Computed values

At the r2SCAN+rVV10 level, monoclinic Tl2Pb2S3 (C2/m, #12) ((001) biaxial strain, ε = +2%) shows a volume of 28.4 Å³ per atom. According to EAM (force field), orthorhombic Ta5W (Cmmm, #65) has a volume of 17.6 Å³ per atom. According to LAK, Rb2CaCl2I2 (I4/mmm) (at 3 GPa) has a volume of 34.1 Å³ per atom. According to HSE06, cubic Mo3Ni (Pm-3n, #223) has a volume of 14.1 Å³ per atom. According to PBEsol, tetragonal Hf3CuZn2 (P4/mmm, #123) has a volume of 17.0 Å³ per atom. At the r2SCAN level, AgTeO (P1) (-2% biaxial strain in the (001) plane) shows a volume of 20.2 Å³ per atom. According to r2SCAN, ordered chalcopyrite zinc tin phosphide (pressurized to 3 GPa) has a volume of 21.7 Å³ per atom. At the HSEsol level, tetragonal HfNi2Si2 (I4/mmm, #139) (pressurized to 5 GPa) shows a volume of 12.8 Å³ per atom. At the r2SCAN level, tetragonal VAgGa (P4/nmm, #129) shows a volume of 15.1 Å³ per atom. At the PET-OMAD-S+D3(BJ) (machine-learned potential) level, Rb2NaInI4 (P2/m) (+0.75% biaxial strain in the (100) plane) shows a volume of 39.6 Å³ per atom. According to PBEsol, wurtzite AlP (P63mc) has a volume of 20.5 Å³ per atom. At the PBEsol level, tetragonal ordered Co4Si0.5Ge0.5 (P4/m, #83) shows a volume of 10.5 Å³ per atom. At the HSE06 level, ZnHgPb2O6 (R3) shows a volume of 13.1 Å³ per atom. At the r2SCAN level, tetragonal PdAuAgIn (I-4m2, #119) shows a volume of 17.4 Å³ per atom. According to BEEF-vdW, rhombohedral Cu2SnSb (R-3m, #166) has a volume of 20.7 Å³ per atom. At the r2SCAN+SOC level, cubic Ca6InGaO2 (Fm-3m, #225) (pressurized to 4 GPa) shows a volume of 21.0 Å³ per atom. According to EAM (force field), tetragonal TaW2Mo5 (I4/mmm, #139) has a volume of 16.0 Å³ per atom. According to HSE06, cubic LiAsF6 (lithium hexafluoroarsenate) (Fm-3m, #225) has a volume of 13.5 Å³ per atom. At the SevenNet-0 (machine-learned potential) level, monoclinic Mg2La2Ag3AuAl2 (C2, #5) shows a volume of 22.7 Å³ per atom. At the HSE06+D3(BJ) level, monoclinic Ac3H3I2ClBr3 (Cm, #8) shows a volume of 28.1 Å³ per atom. At the LDA level, trigonal SiGeBi2Se6 (P31m, #157) shows a volume of 26.0 Å³ per atom. At the PBEsol level, orthorhombic Na2AgI3 (Immm, #71) shows a volume of 30.5 Å³ per atom. At the PET-OMat-S (machine-learned potential) level, Ga3NAs2 (I-4m2) (+1% biaxial strain in the (001) plane) shows a volume of 19.4 Å³ per atom. According to PET-OMAD-S (machine-learned potential), hexagonal InGaBP3 (P63mc, #186) ((0001) biaxial strain, ε = -1%) has a volume of 18.3 Å³ per atom.